compound, symmetry, system, method, result
InGa2AsSb2, "P3m1, no. 156", "(0001) biaxial strain, ε = -3.6%", r2SCAN, lattice strain perpendicular to the (0001) planes 1.901 %
SnGeTiO6, "P312, no. 149", in the SnGeSiO6 lattice, evGW0@r²SCAN, theoretical Eg 5.60 eV